Calculations on WAsBr [Pm] with PBE+D3(BJ) yield a formation energy of 0.0 eV per atom.